{"formula": "PuRh2Si2", "sg": "I4/mmm", "case": "+1% biaxial strain in the (100) plane", "xc": "PBEsol+SOC", "remark": "not the ground state", "net moment [μB per atom]": 0.96}
{"formula": "Sc5Co4In", "sg": "P4/mmm", "xc": "PBEsol", "net moment [μB per atom]": 0.12}